At the RPBE level, Ti/Ru(0001) (single adatom) (not reacted with the substrate) (remark: the same calculation in r2SCAN+rVV10 missed its lab check) shows a binding energy against the free atom (positive if bound) of 5.61 eV.
According to ωB97M-V//r²SCAN+rVV10, bis(cyclopentadienyl)ruthenium adsorbed on a-SiO$_{2}$ with an OH site density of 4.1 sites/nm² (1.45 nm² supercell) (remark: not checked against measurements; one patch of a glass that a learned potential made; the slab has a lower form) has a molecular adsorption energy (negative if bound) of -1.06 eV.